DFT results

When hole-type charge carriers in SrB2S4 (P21/c) is calculated with r2SCAN with spin–orbit coupling, the Seebeck coefficient at 300 K (doping 1e+18 per cm³) is 638 μV/K, the Seebeck coefficient at 300 K (doping 1e+19 per cm³) is 441 μV/K, the Seebeck coefficient at 300 K (doping 1e+20 per cm³) is 252 μV/K and the Seebeck coefficient at 300 K (doping 1e+21 per cm³) is 75 μV/K. We ran r2SCAN+U and HSE06 on BaAg2MnV2O8 (P-3) and found that its electronic permittivity is 4.25, its refractive index is 2.06, its birefringence is 0.014, its reflectance below the gap is 0.120, its electronic polarisability is 24.2 Å³ per formula unit and its highest polar longitudinal frequency is 937 cm-1. When NaYNiWO6 (P21) is calculated with r2SCAN+U and HSE06, the electronic permittivity is 4.28, the ionic permittivity is 11.4, the refractive index is 2.07, the birefringence is 0.059, the reflectance below the gap is 0.121 and the electronic polarisability is 14.1 Å³ per formula unit. We ran r2SCAN+rVV10 on Ba2Cu2Te2S (C2/m) (remark: without LO-TO splitting) and found that its highest zone-center phonon is 260 cm⁻¹. When colquiriite-type LiCaCrF6 is calculated with r2SCAN+U, the rms displacement along one axis at 0 K (Li) is 0.087 Å, the rms displacement along one axis at 0 K (Ca) is 0.048 Å, the rms displacement along one axis at 0 K (Cr) is 0.040 Å and the rms displacement along one axis at 0 K (F) is 0.064 Å. When MgV4O10 (P-1) is calculated with r2SCAN+U, the rms displacement at 298 K (O, a) is 0.090 Å, the rms displacement at 298 K (O, b) is 0.087 Å and the rms displacement at 298 K (O, c) is 0.088 Å. We ran r²SCAN on FeMo3S4 (P-1) (at T = 300 K) and found that its frequency below which heat is carried in 100 nm grains (50%) is 64 cm-1 and its frequency below which heat is carried in 100 nm grains (90%) is 220 cm-1. When CrF3 (R-3c) (at T = 600 K) is calculated with r2SCAN+U, the frequency below which heat is carried (50%) is 95 cm-1 and the frequency below which heat is carried (90%) is 350 cm-1. We ran r²SCAN on MgZnSeS (P3m1) and found that its highest polar longitudinal frequency is 389 cm-1. When K3MoF6 (Fm-3m) is calculated with r2SCAN+U (remark: has imaginary modes), the most imaginary phonon frequency is -105 cm-1 and the highest phonon frequency is 557 cm-1. We ran r²SCAN on Sc3Cu3GeSi2 (P-62m) and found that its phonon energy below which half of the resistivity at 77 K lies is 15 meV. We ran r²SCAN on SrCu2Ge2 (I4/mmm) and found that its percent change of axes for 1 percent of volume (a) is 0.33 and its percent change of axes for 1 percent of volume (c) is 0.34.